Computed values

compound; symmetry; case; functional; softest optical mode frequency at q = 0 (negative if unstable) [cm-1]
W2ZrTa3; P4/mmm, no. 123; +3% [001] uniaxial strain; HSE06; 45.36